Calculated properties

wurtzite-type AlN with zinc substituted on 4.17% and germanium on 4.17% of the cation sites, unstressed single-domain crystal, disorder represented by a single Al<sub>44</sub>Zn<sub>2</sub>Ge<sub>2</sub>N<sub>48</sub> quasirandom cell by r2SCAN+rVV10 (remark: not checked against measurements) -> piezoelectric constant e33 1.43 C/m², piezoelectric constant e31 -0.58 C/m², piezoelectric constant e15 -0.32 C/m², piezoelectric constant e31,f of a clamped film -0.97 C/m²
wurtzite Al<sub>0.67</sub>Sc<sub>0.33</sub>N with Be on 6.25% of the cation sites and compensating vacancies on 2.08% of the N sites, unstressed single-domain crystal, disorder represented by a single Al<sub>29</sub>Sc<sub>16</sub>Be<sub>3</sub>N<sub>47</sub> quasirandom cell by DFT-LDA (remark: not checked against measurements) -> piezoelectric constant e33 2.91 C/m², piezoelectric constant e31 -0.75 C/m², piezoelectric constant e15 -0.27 C/m², piezoelectric constant e31,f of a clamped film -2.85 C/m²
wurtzite-type AlN with beryllium substituted on 12.5% and titanium on 12.5% of the cation sites, unstressed single-domain crystal, disorder represented by a single Al<sub>36</sub>Be<sub>6</sub>Ti<sub>6</sub>N<sub>48</sub> quasirandom cell by HSE06 hybrid DFT (remark: not checked against measurements) -> piezoelectric constant e33 2.18 C/m², piezoelectric constant e31 -0.54 C/m², piezoelectric constant e15 -0.17 C/m², piezoelectric constant e31,f of a clamped film -1.51 C/m²
wurtzite-type AlN with magnesium substituted on 12.5% and zirconium on 12.5% of the cation sites, unstressed single-domain crystal, disorder represented by a single Al<sub>36</sub>Mg<sub>6</sub>Zr<sub>6</sub>N<sub>48</sub> quasirandom cell by DFT-LDA (remark: not checked against measurements) -> piezoelectric constant e33 2.70 C/m², piezoelectric constant e31 -0.83 C/m², piezoelectric constant e15 -0.32 C/m², piezoelectric constant e31,f of a clamped film -2.29 C/m²